Calculated properties

formula	symmetry	case	theory	shortest interatomic distance to Ta at the core [Å]	Löwdin charge on Ta at the dislocation core [e]	distance r from the core center, most stable site [Å]	Voronoi excess volume of its most favourable core site before segregation [%]
Mo	Im-3m	Ta_Mo at the 1/2⟨111⟩ edge dislocation, Burgers vector 1/2⟨111⟩, line along ⟨112⟩, glide plane (110), one defect per 7.7 Å of line	GGA-PBEsol	2.7	0.10	1.7	15.5
Ru	P6_3/mmc	Ta_Ru at a basal <a>-type edge dislocation, Burgers vector 1/3⟨11-20⟩, line along ⟨1-100⟩, glide plane (0001), one defect per 9.3 Å of line	GGA-PBEsol	2.51	0.21	1.8	8.9